First-principles data

According to rev-vdW-DF2, Al(CH<sub>3</sub>)<sub>3</sub> adsorbed on the Cp-precovered, Al/Ni-terminated NiAl(110) surface (1.8 Cp/nm²) (1.64 nm² surface supercell) has a net atoms-in-molecules (AIM) charge of the adsorbate of -0.16 e, a ΔΦ (after minus before adsorption) of 0.41 eV and an upper end of the adsorbate's harmonic vibrational spectrum of 2985 cm-1.